Computed values

With r2SCAN meta-GGA, we obtain for the (0001) surface of LaYPd2As2 (P-3m1) (ending in half a plane of La over As) an outer atoms move out from slab middle (La) of -0.37 Å.